Calculated properties

At the a collision-limit estimate on CCSD(T)//PBE0-D3(BJ) level, the gas-phase reaction Mo(C2H4)(CO)5 → Mo(CO)5 + C2H4 (remark: not checked against measurements) shows an upper-bound log10 k(p→∞) at 200 °C, with k in s⁻¹ of 4.7, an upper-bound log10 k(p→∞) at 300 °C, with k in s⁻¹ of 7.0 and an upper-bound log10 k(p→∞) at 400 °C, with k in s⁻¹ of 8.6.
At the ωB97M-V//PBE0-D3(BJ) level, the gas-phase reaction BH2Ph → BH + C6H6 (remark: not checked against measurements) shows a heat of reaction at 298 K (ΔH, negative if exothermic) of 378.7 kJ mol⁻¹, a ΔG (298 K, 1 bar) of 341 kJ mol⁻¹, a ΔG (500 K, 1 bar) of 315 kJ mol⁻¹ and a ΔG (700 K, 1 bar) of 290 kJ mol⁻¹.
At the DD-RSH-CAM level, interstitial Cr in α-Al2O3 (R-3c) (remark: a lower state may be missing; the guest may have taken a host atom's site; less sure for a partly filled d or f shell; the carriers may be the host's own; a charge may not be stable; the host's gap may be too wide; this method missed its lab check) shows a transition level (+4/+3) above E_v of 0.80 eV and a transition level (+4/+3) below E_c of 9.18 eV.
According to detailed balance with unit sticking on optB88-vdW//rev-vdW-DF2, PF3/Co(0001) (remark: the same calculation in rev-vdW-DF2 missed its lab check on binding energies) has a log10(k_d/s⁻¹) for desorption at 200 °C of 1.6, a log10(k_d/s⁻¹) for desorption at 300 °C of 4.1 and a log10(k_d/s⁻¹) for desorption at 400 °C of 5.9.
At the ωB97M-V//r²SCAN+rVV10 level, the etch step (*Ge)2(*GeH)SiF + HF(g) + H2O(g) → (*Ge)2SiF2 + *GeH2 + H2O(g) (HF breaking the Si-Ge dimer bond, with H2O as the proton's relay; Ge in place of three of the site's Si neighbours) on Si(100)-(2×1), with one H on each dimer atom (1.18 nm² cell) (remark: r2SCAN+rVV10 missed its lab check on barriers; a higher saddle may lie on the way; a lower path may exist; the saddle covers only a later part of the step) shows an activation energy from the adsorbed state of 0.93 eV and a ΔE_TS (relative to the separated reactants) of 0.17 eV.
According to PBEsol on HSE06 geometries, Al on Si's site next to F on O's site in α-quartz SiO2 (P3221) (charge +1, spin 1/2, about C1 symmetry, nucleus: O with 1 Si at 1.63 Å and 1 Al at 1.70 Å, 2.62 Å from the atom with the most spin) (remark: HSE06, which gave the structure, may spread the hole too far) has an isotropic ¹⁷O hyperfine constant A_iso of -7.91 MHz, a ¹⁷O anisotropic hfi parameter (A∥ − a)/2 of -36.6 MHz, a ¹⁷O quadrupole coupling constant of 4.63 MHz and a spin density integrated over the atom's Voronoi cell of 0.239 electrons.
At the harmonic transition-state theory on RPBE//rev-vdW-DF2 level, the reaction CH2CH* → C2H2* + H* on Al-terminated RuAl(100) shows a decadic logarithm of the forward rate coefficient in s⁻¹ at 200 °C of -0.2, a decadic logarithm of the forward rate coefficient in s⁻¹ at 300 °C of 1.9, a decadic logarithm of the forward rate coefficient in s⁻¹ at 400 °C of 3.3 and a common logarithm of the rate constant of the back reaction in s⁻¹ per site, at 300 °C and unit coverages of 5.4.
At the r²SCAN level, an O atom (bonded to 3 In; to 3 In and 1 Ga without the defect; 3.36 Å from the defect) at an O vacancy (charge 0; the missing O was bonded to 1 In and 2 Ga; nearest metals Ga at 1.7 Å, Ga at 1.7 Å, In at 2.5 Å, In at 2.9 Å and Ga at 3.2 Å) in a-InGaO (In:Ga = 1:1) (remark: such values missed their lab check; a learned potential made the glass) shows a NQCC C_Q for ¹⁷O of 5.30 MHz and an EFG tensor asymmetry of 0.23.